Calculated properties

Within DFT-r2SCAN, RuSi (Pm-3m, cubic) (fully relaxed (123)[-1-11] shear deformation) is found to have a lowest phonon frequency at 10.5% shear strain (small-supercell wavevectors, translational modes excluded, negative if imaginary) of 2.67 THz and a lowest phonon frequency at 14% shear strain (small-supercell wavevectors, translational modes excluded, negative if imaginary) of 1.31 THz.
Within DFT-r2SCAN, ZrN (Fm-3m, cubic) (relaxed [100] tensile loading at a fixed hydrostatic pressure of −2 GPa, stress and strain measured from equilibrium at that pressure) is found to have a minimum phonon frequency over q-points commensurate with a small supercell at a tensile strain of 5% (excluding acoustic modes at Γ, imaginary given as negative) of 2.86 THz and a minimum phonon frequency over q-points commensurate with a small supercell at a tensile strain of 7.5% (excluding acoustic modes at Γ, imaginary given as negative) of 2.03 THz.